DFT results

At the r2SCAN level, Pm2Zn6Si3 (P-62m) (remark: 4f moments left out) shows a total magnetic moment per atom of 0.00 μB/atom.
According to PBEsol, fully quasi-harmonic, EuRhH3 (Pm-3m, cubic) has a fully quasi-harmonic average linear thermal expansivity at room temperature using the PBEsol functional of 9.2 10⁻⁶/K.
According to PBE, Lu3Pt5Al (P-62m) has a total magnetic moment per atom of 0.00 μB/atom.
At the r2SCAN level, La4Pt11Au3 (R-3m, rhombohedral) shows a heat of formation of -0.90 eV atom⁻¹.